Simulation summary

Formula & Space group & System & Functional & Result \\
\hline
Ag3TaTe4 & P-43m & - & HSE06 hybrid DFT & calculated band gap 1.9 eV \\
FeMo$_2$O$_6$ & P4$_2$/mnm, #136 & - & r2SCAN meta-GGA & volume 11 Å³/atom \\
Ca$_3$Ga$_2$N$_4$ & C2/c, #15 & - & GGA-PBE & calculated band gap 1.9 eV \\
Ni$_3$Ga$_7$ & Im$\bar{3}$m, #229 & - & GGA-PBE & magnetic moment 0.0 μB/atom \\
NaLaNb$_4$O$_{12}$ & I4/mmm, #139 & - & r2SCAN meta-GGA & magnetic moment 0.0 μB/atom \\
ScIr$_3$B$_2$ & P$\bar{6}$2m, #189 & - & r2SCAN meta-GGA & calculated band gap 0.0 eV \\
Sr$_3$H$_2$Br$_4$ & P2$_1$/m, #11 & without spin polarization & GGA-PBE & density 3.93 g/cm³; cohesive energy 3.27 eV/atom \\
Li9Pd2O4F5 & Immm & - & r²SCAN+rVV10 & magnetic moment 0.0 μB/atom \\